Computed values

- amorphous Ga-Zn oxide (Ga:Zn = 1:2), O atom (bonded to 1 Ga and 2 Zn; 2.47 Å from the defect) at interstitial H (charge -1; as H on metal; nearest metals Zn at 1.6 Å, Zn at 1.7 Å, Zn at 2.0 Å, Zn at 2.7 Å and Zn at 3.4 Å): HSE06 on r2SCAN geometries (remark: such values missed their lab check; a learned potential made the glass; usually not the lowest form at this charge) quadrupole coupling C_Q of ¹⁷O 5.00 MHz
- amorphous 1:1:2 indium-gallium-zinc oxide, O atom (bonded to 1 In and 3 Zn; 3.03 Å from the defect) at an O vacancy holding two H (charge 0; as two H on metals; the missing O was bonded to 1 In, 1 Ga and 2 Zn; nearest metals In at 2.1 Å, Zn at 2.1 Å, Zn at 2.1 Å, Ga at 2.5 Å and Zn at 3.4 Å): LAK on r2SCAN geometries (remark: such values missed their lab check; a learned potential made the glass) quadrupole coupling C_Q of ¹⁷O 3.92 MHz
- non-crystalline In-Zn oxide of metal composition In:Zn = 5:1, O atom (bonded to 4 In at 2.07 to 2.36 Å) (the higher in coupling of 2 such), quenched structure 3, no defects: HSE06 on r2SCAN geometries (remark: such values missed their lab check; a learned potential made the glass; the sign means little, as η is near 1) quadrupole coupling C_Q of ¹⁷O 2.46 MHz
- non-crystalline Ga-Zn oxide of metal composition Ga:Zn = 5:1, O atom (bonded to 2 Ga and 2 Zn; to 2 Ga and 1 Zn without the defect; 2.56 Å from the defect) at an O vacancy holding one H (charge -1; as H on metal; the missing O was bonded to 2 Ga and 1 Zn; nearest metals Ga at 1.4 Å, Ga at 1.8 Å, Zn at 2.8 Å, Ga at 3.2 Å and Ga at 3.3 Å): LAK on r2SCAN geometries (remark: such values missed their lab check; a learned potential made the glass; metals trap two of the electrons) quadrupole coupling C_Q of ¹⁷O 2.60 MHz
- amorphous In-Ga-Zn oxide (In:Ga:Zn = 2:1:3), O atom (bonded to 2 In, 1 Ga and 1 Zn; 3.04 Å from the defect) at an O vacancy (charge 0; the missing O was bonded to 2 In, 1 Ga and 1 Zn; nearest metals In at 1.7 Å, Zn at 1.9 Å, Ga at 2.1 Å, In at 2.7 Å and Zn at 3.7 Å): HSE06 on r2SCAN geometries (remark: such values missed their lab check; a learned potential made the glass) quadrupole coupling C_Q of ¹⁷O -3.79 MHz
- amorphous 1:3:6 indium-gallium-zinc oxide, O atom (neighbours Ga at 1.85 Å (which has 4 O), Zn at 2.01 Å (3 O), Zn at 2.07 Å (5 O), Ga at 2.13 Å (5 O); 2.76 Å from the defect) at an O vacancy (charge 0; the missing O was bonded to 1 Ga and 3 Zn; nearest metals Zn at 1.7 Å, Zn at 1.7 Å, Zn at 1.9 Å, Ga at 2.1 Å and Ga at 3.3 Å): LAK on r2SCAN geometries (remark: such values missed their lab check; a learned potential made the glass) quadrupole coupling C_Q of ¹⁷O -2.66 MHz, field-gradient asymmetry η 0.36
- non-crystalline Ga-Zn oxide of metal composition Ga:Zn = 2:1, O atom (bonded to 3 Ga; 2.86 Å from the defect) at interstitial H (charge -1; as a hydroxyl; nearest metals Ga at 2.5 Å, Zn at 2.5 Å, Ga at 2.5 Å, Ga at 2.7 Å and Ga at 2.8 Å): r2SCAN meta-GGA (remark: such values missed their lab check; a learned potential made the glass; metals trap two of the electrons) quadrupole coupling C_Q of ¹⁷O 5.67 MHz, field-gradient asymmetry η 0.28
- amorphous 3:2:1 indium-gallium-zinc oxide, O atom (bonded to 3 In and 1 Zn; 3.44 Å from the defect) at an O vacancy with one H 2.8 Å away (charge -1; as H on metal; the missing O was bonded to 4 In; the metals nearest to the vacant site are In at 1.7 Å, In at 2.0 Å, In at 2.2 Å, In at 2.4 Å and Ga at 3.4 Å): HSE06 on r2SCAN geometries (remark: such values missed their lab check; a learned potential made the glass; it may ionize in a larger cell; metals trap two of the electrons, and in HSE06 such forms are almost never as stable as charge +1) quadrupole coupling C_Q of ¹⁷O 2.52 MHz
- amorphous 2:1:2 indium-gallium-zinc oxide, O atom (bonded to 2 In and 1 Zn; 3.21 Å from the defect) at an O vacancy with one H 2.2 Å away (charge -1; as H on metal; the missing O was bonded to 3 In and 1 Ga; the metals nearest to the vacant site are Ga at 1.6 Å, In at 2.2 Å, In at 2.5 Å, In at 2.5 Å and Ga at 3.4 Å): LAK on r2SCAN geometries (remark: such values missed their lab check; a learned potential made the glass; it may ionize in a larger cell; metals trap two of the electrons, and in HSE06 such forms are almost never as stable as charge +1) quadrupole coupling C_Q of ¹⁷O 4.01 MHz
- non-crystalline In-Zn oxide of metal composition In:Zn = 2:1, O atom (bonded to 3 In and 1 Zn at 1.94 to 2.22 Å), quenched structure 4, no defects: r2SCAN meta-GGA (remark: such values missed their lab check; a learned potential made the glass) quadrupole coupling C_Q of ¹⁷O -2.66 MHz, field-gradient asymmetry η 0.03
- amorphous 3:1:2 indium-gallium-zinc oxide, O atom (bonded to 1 In and 2 Ga; 3.17 Å from the defect) at an O vacancy holding two H (charge +2; as one H on metal and a hydroxyl; the missing O was bonded to 1 In and 2 Zn; nearest metals Zn at 1.9 Å, Zn at 2.0 Å, In at 2.1 Å, In at 3.3 Å and Ga at 3.4 Å): r2SCAN meta-GGA (remark: such values missed their lab check; a learned potential made the glass) quadrupole coupling C_Q of ¹⁷O 5.19 MHz, field-gradient asymmetry η 0.26
- amorphous 3:1:1 indium-gallium-zinc oxide, O atom (bonded to 1 In, 1 Ga and 1 Zn; 3.96 Å from the defect) at an O vacancy holding one H (charge +1; as H on metal; the missing O was bonded to 3 In; nearest metals In at 2.0 Å, In at 2.1 Å, In at 2.3 Å, Zn at 2.8 Å and Ga at 3.3 Å): LAK on r2SCAN geometries (remark: such values missed their lab check; a learned potential made the glass; includes a lasting rearrangement of the glass) quadrupole coupling C_Q of ¹⁷O 4.72 MHz
- amorphous 1:2:1 indium-gallium-zinc oxide, O atom (bonded to 2 Ga and 1 Zn; 3.32 Å from the defect) at interstitial H (charge -1; as H on metal; nearest metals Ga at 1.6 Å, Ga at 2.7 Å, Ga at 2.9 Å, Zn at 3.2 Å and Zn at 3.4 Å): r2SCAN meta-GGA (remark: such values missed their lab check; a learned potential made the glass; usually not the lowest form at this charge) quadrupole coupling C_Q of ¹⁷O 5.30 MHz, field-gradient asymmetry η 0.20
- non-crystalline In-Zn oxide of metal composition In:Zn = 1:5, O atom (bonded to 1 In and 3 Zn; 3.95 Å from the defect) at an O vacancy (charge 0; the missing O was bonded to 2 In and 2 Zn; nearest metals Zn at 1.7 Å, In at 1.9 Å, In at 2.3 Å, Zn at 2.3 Å and Zn at 2.9 Å): HSE06 on r2SCAN geometries (remark: such values missed their lab check; a learned potential made the glass; it may ionize in a larger cell) quadrupole coupling C_Q of ¹⁷O 3.14 MHz
- amorphous In-Zn oxide (In:Zn = 1:1), O atom (bonded to 1 In and 3 Zn at 1.99 to 2.10 Å), defect-free, quenched sample 7: HSE06 on r2SCAN geometries (remark: such values missed their lab check; a learned potential made the glass; the sign means little, as η is near 1) quadrupole coupling C_Q of ¹⁷O 2.91 MHz
- InGaZnO4 in the amorphous state, O atom (bonded to 1 In, 1 Ga and 1 Zn; 2.78 Å from the defect) at an O vacancy with one H 3.4 Å away (charge -1; as H on metal; the missing O was bonded to 3 In and 1 Ga; the metals nearest to the vacant site are Ga at 1.5 Å, Zn at 1.9 Å, Ga at 2.2 Å, Zn at 3.2 Å and Ga at 3.3 Å): LAK on r2SCAN geometries (remark: such values missed their lab check; a learned potential made the glass; metals trap two of the electrons, and in HSE06 such forms are almost never as stable as charge +1) quadrupole coupling C_Q of ¹⁷O 4.94 MHz
- non-crystalline In-Zn oxide of metal composition In:Zn = 1:3, O atom (bonded to 1 In and 3 Zn; 3.53 Å from the defect) at interstitial H (charge -1; as a hydroxyl; nearest metals In at 2.4 Å, In at 2.5 Å, Zn at 2.6 Å, Zn at 2.8 Å and In at 3.0 Å): LAK on r2SCAN geometries (remark: such values missed their lab check; a learned potential made the glass; it may ionize in a larger cell; metals trap two of the electrons, and in HSE06 such forms are almost never as stable as charge +1) quadrupole coupling C_Q of ¹⁷O -1.91 MHz
- Ga2O3 in the amorphous state, O atom (bonded to 2 Ga at 1.79 to 1.82 Å), quenched structure 6, no defects: HSE06 on r2SCAN geometries (remark: such values missed their lab check; a learned potential made the glass; the sign means little, as η is near 1) quadrupole coupling C_Q of ¹⁷O -4.85 MHz
- non-crystalline Ga-Zn oxide of metal composition Ga:Zn = 1:5, O atom (bonded to 1 Ga and 3 Zn; 2.55 Å from the defect) (the higher in coupling of 2 such) at an O vacancy with one H 2.4 Å away (charge -1; as H on metal; the missing O was bonded to 4 Zn; the metals nearest to the vacant site are Zn at 1.6 Å, Zn at 1.6 Å, Zn at 1.8 Å, Zn at 2.3 Å and Zn at 3.2 Å): HSE06 on r2SCAN geometries (remark: such values missed their lab check; a learned potential made the glass; the structure isn't a minimum in HSE06; it may ionize in a larger cell; metals trap two of the electrons, and in HSE06 such forms are almost never as stable as charge +1) quadrupole coupling C_Q of ¹⁷O 3.47 MHz
- non-crystalline In-Ga oxide of metal composition In:Ga = 1:5, O atom (bonded to 2 In and 2 Ga; 3.94 Å from the defect) at an O vacancy (charge +2; the missing O was bonded to 3 Ga; nearest metals Ga at 2.1 Å, Ga at 2.3 Å, Ga at 2.7 Å, Ga at 2.7 Å and Ga at 3.8 Å): HSE06 on r2SCAN geometries (remark: such values missed their lab check; a learned potential made the glass) quadrupole coupling C_Q of ¹⁷O 2.77 MHz
- non-crystalline In-Zn oxide of metal composition In:Zn = 1:2, O atom (bonded to 2 In and 2 Zn; 3.81 Å from the defect) at interstitial H (charge -1; as H on metal; nearest metals Zn at 1.6 Å, In at 1.9 Å, Zn at 2.1 Å, Zn at 2.6 Å and Zn at 3.2 Å): LAK on r2SCAN geometries (remark: such values missed their lab check; a learned potential made the glass; usually not the lowest form at this charge) quadrupole coupling C_Q of ¹⁷O -2.29 MHz
- non-crystalline Ga-Zn oxide of metal composition Ga:Zn = 1:1, O atom (bonded to 1 Ga and 2 Zn; 3.26 Å from the defect) at an O vacancy with one H 3.9 Å away (charge -1; as H on metal; the missing O was bonded to 3 Ga; the metals nearest to the vacant site are Ga at 1.3 Å, Ga at 1.5 Å, Zn at 1.8 Å, Zn at 3.2 Å and Zn at 3.3 Å): r2SCAN meta-GGA (remark: such values missed their lab check; a learned potential made the glass; metals trap two of the electrons) quadrupole coupling C_Q of ¹⁷O 5.62 MHz, field-gradient asymmetry η 0.07
- amorphous In-Ga oxide (In:Ga = 2:1), O atom (bonded to 3 In and 1 Ga; 3.44 Å from the defect) at interstitial H (charge -1; as a hydroxyl; nearest metals In at 2.6 Å, In at 2.6 Å, In at 2.8 Å, In at 2.9 Å and In at 3.3 Å): HSE06 on r2SCAN geometries (remark: such values missed their lab check; a learned potential made the glass; metals trap two of the electrons, and in HSE06 such forms are almost never as stable as charge +1) quadrupole coupling C_Q of ¹⁷O 2.86 MHz
- amorphous In-Ga-Zn oxide (In:Ga:Zn = 10:1:1), O atom (bonded to 2 In and 2 Zn; 3.84 Å from the defect) at interstitial H (charge -1; as a hydroxyl; nearest metals In at 2.7 Å, In at 2.8 Å, Zn at 2.9 Å, In at 3.2 Å and In at 3.3 Å): LAK on r2SCAN geometries (remark: such values missed their lab check; a learned potential made the glass; it may ionize in a larger cell; metals trap two of the electrons, and in HSE06 such forms are almost never as stable as charge +1) quadrupole coupling C_Q of ¹⁷O -2.15 MHz